Calculated properties

monoclinic HfZrN2 (C2/m)
functional: DFT-r2SCAN
N(E) within ~0.4 eV of EF: 0.302 states/eV per atom

orthorhombic HfTaCrN3(010) surface (Imm2), film 8.7 angstroms in thickness
functional: DFT-PBEsol
vacuum work function: 3.08 eV

monoclinic V2PAsS6 (Cm), atomically thin sheet, 1 layer thick
functional: PBE+D3(BJ)
energy of cleavage: 0.39 J/m2

wurtzite CdS (P63mc), (10-10) surface, 10.7 Å film
functional: DFT (LDA)
surface energy: 0.48 J/m2